Calculated properties

At the RPBE level, an adsorbed Ni monomer at a type-B step (triangular microfacet) on Ir(111) (remark: the same calculation in r2SCAN+rVV10 missed its lab check on barriers) shows a hopping barrier on the upper terrace of 0.196 eV, a hopping barrier along the step's foot of 0.542 eV, a barrier for descending the step by a hop, from its upper edge of 0.353 eV, a Ehrlich-Schwoebel barrier by a hop (descent saddle less terrace saddle) of 0.129 eV, a barrier for descending the step by exchange, from its upper edge of 0.913 eV and a Ehrlich-Schwoebel barrier by exchange (descent saddle less terrace saddle) of 0.689 eV.